PET-OMAD-S (machine-learned potential) run on Sr4YTe5 (I4/m), neutral V_Te defect (next to 4 Sr and 2 Y), pure-element reservoirs, 30-atom supercell finished: formation energy E_f = 3.83 eV